A neutral missing In atom (next to 4 P) in In₃Al₂P₄Sb in P1 (30 atoms/cell) was studied in r2SCAN meta-GGA (remark: doubtful), where its M_tot per cell equals 0.497 μB and its largest local spin magnetic moment μ_spin equals 0.144 μB.

A (0 0 1) slab of platinum (3.9 Å thick film) was studied in r2SCAN+SOC, where its density of states within about 0.2 eV of the Fermi energy equals 1.556 states/eV per atom.

Within r2SCAN meta-GGA, a (1 1 0) slab of zinc-blende aluminum phosphide in F4̄3m (11.6 Å thick film) is found to have an E_vac − E_CBM of 4.35 eV.

Within PBE+D3, P replacing O (site 2 of 2) in tin dioxide in Cmmm (6.25% P-doped, under -2.4% (110) epitaxial strain) is found to have a M_tot per cell of 0.989 μB and a largest local spin magnetic moment μ_spin of 0.760 μB.

Hf2Ni8AsP3 in Amm2 was studied in revTPSS, where its computed band gap equals 0.00 eV.

A (1 0 0) slab of KMgBi in P4/nmm (4.9 Å thick film) was studied in HSE06@PBE, where its valence band maximum below the vacuum level equals 3.32 eV.

Mg₃CdZn₂O₆ in P3m1 was studied in HSE06@PBE, where its computed max. energy gap near EF equals 2.640 eV and its computed occupied-unoccupied gap equals 2.640 eV.

Within DFT-LDA, NiBNBi in P4/nmm is found to have a mean atomic volume of 12.7 Å³ per atom.

A (1 1 1) slab of lanthanum hexaboride in Pm3̄m (9.5 Å thick film) was studied in r2SCAN+rVV10 (remark: doubtful: it includes the strain energy of another functional's geometry), where its γ_surf equals 1.83 J/m².

A two-dimensional crystal of GaAlTe₂ was studied in revPBE (remark: doubtful), where its E_vac − E_CBM equals 3.26 eV.

Within GFN1-xTB (tight binding), Sb substituting for Si (site 5 of 5) in Si4C in I-4m2 (12.5% Sb) is found to have a density of states within about 0.4 eV of the Fermi energy of 0.215 states/eV per atom.

Within PW91, Ti₂CN in R3̄m is found to have a density of states within about 0.4 eV of the Fermi energy of 0.319 states/eV per atom.

MgZnNi₄O₈ in I4̄ was studied in SevenNet-0 (machine-learned potential), where its highest zone-center phonon frequency of the computed cell equals 561.4 1/cm.

A neutral missing Sr atom (9-fold site) in strontium disilicide in Pnma (Si-rich limit, 24-atom supercell) was studied in PET-OMat-S (machine-learned potential), where its E_form equals 2.32 eV.

Within DFT-LDA, a thin (110)-oriented layer of indium (approximately 15 Å thick, with Sb on the outermost In sites) is found to have a vacuum work function of 4.87 eV.

A (1 1 0) slab of WMoN₂ in Pmm2 (9.1 Å thick film) was studied in DFT-LDA, where its vacuum work function equals 3.85 eV.

Within PBE+D3(BJ), a two-dimensional crystal of HfZrSeS₅ in Pm (2-layer stack) is found to have a nearest-neighbor distance averaged over all atoms of 2.387 angstrom, a vertical distance between the top and bottom atoms of 15.20 angstrom and an average spacing between adjacent layers of 9.065 angstrom.

A (112̄0) slab of CaAl₂Si₂ in P3̄m1 (8.3 Å thick film) was studied in DFT (PBE), where its valence band maximum below the vacuum level equals 3.64 eV.

Sn substituting for Ti (site 2 of 2) in LiTi3S6 in P-3m1 (1 in 9) was studied in MACE-MPA-0 (machine-learned potential) (remark: doubtful: it includes the strain energy of another functional's geometry), where its substitution energy E_sub equals 3.29 eV.

The (11-20) surface of HfNbCN in R3m (9.6 Å film) was studied in MACE-MPA-0 (machine-learned potential), where its γ_surf equals 2.51 J/m².

A two-dimensional crystal of iron selenide in P4/nmm (1-layer-thick film) was studied in revPBE (remark: doubtful), where its density of states within about 0.2 eV of the Fermi energy equals 0.728 states/eV per atom.

Within DFT-LDA, a sheet of GeSb2SeTe3 in R3m (2 layers) (remark: doubtful) is found to have a vacuum work function of 5.45 eV.

Within PBE+D3(BJ), a two-dimensional crystal of InGaS₂ in P3̄m1 (1-layer-thick film) is found to have a cleavage energy of 0.29 J/m².

Within DFT (PBE), Zn2HfGeO6 in R3 is found to have an electron band mass of 0.30 m₀.

The (110) surface of 3C-SiC in F-43m (10.8 Å film, hydrogen-capped) was studied in AM05 (remark: doubtful: it includes the strain energy of another functional's geometry), where its surface energy referenced to the bulk and molecular H₂ equals -0.025 J/m².

Within DFT (PBE), a neutral missing P atom in Mg₂ZnPAs in P3m1 (supercell size: 30 atoms, reference: pure elements) is found to have an E_form of 2.72 eV.

A (112̄0) slab of MgHgZnTe₃ in P3m1 (6.7 Å thick film) was studied in DFT (PBE), where its valence band maximum below the vacuum level equals 5.16 eV.

A (1 0 0) slab of PbCdS₂ in Pmn2₁ (5.8 Å thick film) was studied in DFT (PBEsol), where its valence band maximum below the vacuum level equals 5.01 eV.

Within DFT (PBEsol), a (0 1 0) slab of NiCu₅ in C2/m (3.8 Å thick film) is found to have a γ_surf of 1.95 J/m².

Within SevenNet-l3i5 (machine-learned potential), the (11-20) surface of WC-type MoN in P-6m2 (4.3 Å film) is found to have a γ_surf of 1.70 J/m².

Within r2SCAN meta-GGA, a (0 0 1) slab of Hf₂N₂O in C2/c (4.8 Å thick film) is found to have a γ_surf of 2.27 J/m².

Within DFT (PBE), the (10-10) surface of δ′-NbN in P63/mmc (5.1 Å film) (remark: doubtful: it includes the strain energy of another functional's geometry) is found to have a γ_surf of 2.06 J/m².